Q: What does DFT (r2SCAN) give for Sn2Ge2SeSTe2 (Pm) (at 3 GPa)?
A: The cell volume per atom is 25.5 Å3/atom.

Task: estimate the hybrid DFT (HSE06) result for Ca2Ta2O7 (Fd-3m) (+1% uniaxial strain along [110], other dimensions held).
Answer: calculated bandgap 3.75 eV

Q: What does vdW-DF-C09 give for AgAlGeS4 (I-4) (remark: doubtful)?
A: The electron band mass is 0.88 m₀.

Q: What does SCC-DFTB+LJ (tight binding) give for C16H8N2 (P-1) (at 4 gigapascals) (remark: doubtful)?
A: The m_h* (harmonic average over directions) is 5.657 m₀.

Q: What does EAM (force field) give for TiAg2Al (P4/mmm) (remark: doubtful: it relaxed to a cell whose proportions differ from the given one's by over 8%)?
A: The VRH shear modulus G is 27.26 GPa, the E_Hill is 75.11 GPa, the C11 is 167.7 GPa, the C12 is 66.27 GPa, the C13 is 88.70 GPa and the C33 is 110.2 GPa.

Q: What does DFT (r2SCAN) give for Ti2ZnRh5 (I4/mmm)?
A: The DOS within ~0.2 eV of E_F is 0.618 states/eV per atom.

Q: What does rVV10 give for C6N4 (P-43m)?
A: The compression modulus is 316 GPa.

Q: What does SevenNet-0 (machine-learned potential) give for BaSrCu2S2F2 (P4mm)?
A: The VRH shear modulus G is 23.38 GPa, the E_Hill is 62.08 GPa, the C11 is 95.10 GPa, the C12 is 39.52 GPa, the C13 is 47.31 GPa and the C33 is 81.71 GPa.